Simulation summary

BiTeBr on PbI2 by r2SCAN+rVV10 with HSE06 band edges => electron barrier from the lower sheet into the upper -1.370 eV
HfSSe/Bi₂Te₂S vdW heterojunction by r2SCAN+rVV10 with HSE06 band edges => electron barrier from the lower sheet into the upper 0.278 eV
BiTeCl on In2Se3-oct by r2SCAN+rVV10 with HSE06 band edges => electron barrier from the lower sheet into the upper -0.456 eV
PbI₂/ZrNBr vdW heterojunction by r2SCAN+rVV10 with HSE06 band edges => electron barrier from the lower sheet into the upper 0.106 eV